Simulation summary

Formula & Symmetry & System & Theory & Mean atomic volume [Å^3/atom] \\
\hline
ordered Sn0.5Ge0.25Si0.25 & P3m1 & - & GFN1-xTB (tight binding) & 28 \\
Y2CuGe & Amm2 & - & r2SCAN+rVV10 & 22 \\
RuGe2 & I4/mcm & - & LDA & 15 \\
SrMoF6 & P312 & +0.8% biaxial strain in the (11-20) plane & PBEsol & 17 \\